At the r2SCAN+rVV10 level, Si₃₆.₉B₅O₁₁.₆N₄₆.₅ glass (remark: a learned potential made the glass) shows a material density of 2.944 g/cm3, a Young's modulus E of 236.558 GPa, an average cation CN of 3.920, a mean bond length ⟨d⟩ of 1.699 Å and a ΔEf of -1.367 eV atom⁻¹. According to r2SCAN+rVV10, La₃₁.₆Mg₁₀.₅O₅₇.₉ glass (remark: a learned potential made the glass) has a material density of 5.69 g/cm3.